Simulation summary

Calculations on the band of the O-H stretch of weakly hydrogen-bonded OH bonded to Si (the 2nd highest in wavenumber of 3 such; one mode per cell) at the reacting site after the step O-H* + HfI4 → O-HfI3* + HI on hydroxylated (101) face of α-cristobalite SiO2 with 4.9 OH nm⁻² present as single silanols (1.6 nm² cell) with rev-vdW-DF2 (remark: the product may have lower forms) yield a mean length of the stretching bonds of 0.977 Å.
With DD-PBE0 on HSE06 geometries, we obtain for an Al atom occupying a Hf lattice site adjacent to an Al atom occupying a Hf lattice site in o-HfO2 in Pca2_1 (charge -1, spin 1/2, about C1 symmetry, nucleus: Al with 5 O at 1.87 to 2.18 Å, part of the defect, 2.73 Å from the atom with the most spin) (remark: this charge is never the stable one; the electron may be partly the host's own) a quadrupole coupling eQVzz/h of ²⁷Al of 6.49 MHz and a net spin on the atom (in its Voronoi cell) of -0.001 electrons.